Task: estimate the BSE on r2SCAN result for CuNOF4 in I4cm.
Answer: linear dichroism of the O K edge 14.87 Mb and depth of the O K edge's first peak under the conduction band by the Bethe-Salpeter equation 4.9 eV

Task: estimate the BSE on r2SCAN result for 2H delafossite copper aluminum oxide.
Answer: linear dichroism of the O K edge 2.50 Mb and depth of the O K edge's first peak under the conduction band by the Bethe-Salpeter equation 0.8 eV

Q: What does BSE on r2SCAN give for CsW2(NO2)F14 in P-1?
A: The linear dichroism of the O K edge is 11.66 Mb and the depth of the O K edge's first peak under the conduction band by the Bethe-Salpeter equation is 8.1 eV.

Q: What does BSE on r2SCAN give for K4(O2)F2 in Cmmm?
A: The linear dichroism of the O K edge is 16.10 Mb and the depth of the O K edge's first peak under the conduction band by the Bethe-Salpeter equation is 2.5 eV.